{"compound": "F–Si–O–Si–OH dimer configuration under −1% strain", "method": "VASP (PBE, half hole)", "O 1s binding energy shift [eV]": -0.41, "Si 2p XPS shift of the left-hand atom [eV]": 2.06}